r2SCAN predicts that Mn4AlC (manganese aluminum carbide) (space group #97) has a DOS within ~0.2 eV of E_F of 0.904 states/eV per atom. HSE06 predicts that Hf2CO (space group #129) (using the Hf2CN cell parameters) has a DOS within ~0.2 eV of E_F of 0.275 states/eV per atom. PBEsol+SOC predicts that Ba2IrZnO6 (barium iridium zinc oxide) (space group #225) ((001) in-plane biaxial strain of -1%) (remark: not the ground state) has a DOS within ~0.2 eV of E_F of 0.524 states/eV per atom, a max. atomic spin moment m_s of 0.746 μB and a magnitude of the largest atomic orbital magnetic moment of 0.070 μB. HSE06 gives VMoIrAu intermetallic (space group #47) (using the VMoIrRh cell parameters) a DOS within ~0.2 eV of E_F of 0.453 states/eV per atom and an avg. Fermi velocity v_F of 5.134 10⁵ m/s. HSE06 gives Hf2Cr3Mn intermetallic (space group #166) (+3.6% strain applied along the [11-20] axis) a DOS within ~0.2 eV of E_F of 0.501 states/eV per atom, an E(ε) − E(0) of 5.804 meV/atom and a uniaxial stress (+ tensile, − compressive) of 0.761 GPa. MS1 predicts that In4NAs3 (space group #25) has a DOS within ~0.2 eV of E_F of 0.036 states/eV per atom. HSE06 predicts that InSn7 intermetallic (space group #121) (remark: doubtful: the k-mesh, or the interpolation on it, may be too coarse) has a DOS within ~0.2 eV of E_F of 0.436 states/eV per atom. r²SCAN+SOC predicts that Ga2InNSb2 (space group Imm2) has a DOS within ~0.2 eV of E_F of 0.059 states/eV per atom. rSCAN predicts that AlBAsSb (space group #25) has a DOS within ~0.2 eV of E_F of 0.036 states/eV per atom. LDA (VWN) predicts that Rh7In intermetallic (space group #225) has a DOS within ~0.2 eV of E_F of 1.068 states/eV per atom. MS1 predicts that VIr (space group Pm-3m) has a DOS within ~0.2 eV of E_F of 1.027 states/eV per atom, an avg. Fermi velocity v_F of 4.240 10⁵ m/s, a degree of spin polarisation around E_F of 41.52 % and a max. atomic spin moment m_s of 1.336 μB. HISS predicts that Ge6SiC (space group #156) ((0001) in-plane biaxial strain of +0.75%) has a DOS within ~0.2 eV of E_F of 0.045 states/eV per atom, an E(ε) − E(0) of 1.510 meV/atom and a mean in-plane normal stress in the tension-positive convention of 1.633 GPa. optB86b-vdW gives NbTi2CN2 (space group #38) a DOS within ~0.2 eV of E_F of 0.706 states/eV per atom. mBEEF predicts that CMo2 (space group P-3m1) has a DOS within ~0.2 eV of E_F of 0.450 states/eV per atom and an avg. Fermi velocity v_F of 6.650 10⁵ m/s. r²SCAN+D4 gives Al2In2N2PAs (space group #25) ((100) in-plane biaxial strain of +1%) a DOS within ~0.2 eV of E_F of 0.129 states/eV per atom. OFR2 predicts that ScTiCu4In2 intermetallic (space group #123) has a DOS within ~0.2 eV of E_F of 0.308 states/eV per atom.